Calculated properties

DFT-r2SCAN gives a defect pair of zirconium at the lanthanum position and an oxygen monovacancy in hexagonal lanthana (P-3m1) (charge +1, on the O site with 6 La at 2.73 Å, atom: O with 1 Zr at 2.23 Å, 4 La at 2.68 to 2.80 Å and 2 O at 2.78 to 2.80 Å, 2.2 Å from the defect) a ground-state Bader charge of O of -1.43 e and a change in O Bader charge relative to the perfect crystal of 0.01 e.
r2SCAN on r2SCAN+rVV10 geometries gives an O atom (in C4H12NO3Si; bonded to 2 O; accepting an H bond from O) of the adsorbed product of the step O-SiH2(NHtBu)* + O3 → O-SiH(NHtBu)(OOOH)* (earlier: SiH2(NHtBu)2 binds at O-H and loses NHtBu as tBuNH2) on SiO2(101) (α-cristobalite, single SiOH: 4.9 nm⁻²) (0.61 nm⁻² coverage) (remark: the product may have lower forms; less sure, as electrons probably drifted into a level that the hole pulls down) an atoms-in-molecules (AIM) charge on O with the core vacancy present and its charge counted of 0.03 e and a ΔN_Bader of the adsorbate (core-hole state minus ground state, overestimates charge transfer) of 0.12.
r2SCAN on r2SCAN+rVV10 geometries gives an O atom (in C5O5W; bonded to C; 2.8 Å above the adsorbate-free surface's top heavy atom; one of 4 alike) of the adsorbed product of the step W(CO)6 → W(CO)5* + CO on hydroxylated α-Al2O3(0001) slab carrying 15.3 bridging OH groups per square nanometer of surface (0.73 nm⁻² coverage) (remark: the product may have lower forms) a Bader charge on O in the ground state of -1.15 e, an atoms-in-molecules (AIM) charge on O with the core vacancy present and its charge counted of -0.70 e, a ΔN_Bader of the adsorbate (core-hole state minus ground state, overestimates charge transfer) of 0.13 and a max–min spread in initial-state O 1s chemical shifts among like atoms of 0.20 eV.
DFT-r2SCAN gives a defect pair of silicon at the hafnium position and lithium in an interstitial position in monoclinic hafnia (in the q = -1 charge state) an average net Bader charge of 3 oxygen atoms at a distance of 2.2 Å from the defect centre of -1.34 e, an O Bader charge (one atom, 2.3 Å from the defect center) of -1.47 e, an O QTAIM charge (single atom, 2.4 Å from the defect centre, lower-valued of 2 site types there) of -1.45 e, a Bader charge of one O atom 2.4 Å from the defect center (higher value of the 2 types at that distance) of -1.31 e, an O Bader charge (one atom, 2.6 Å from the defect center) of -1.47 e and an O Bader charge (one atom, 3.1 Å from the defect center) of -1.33 e.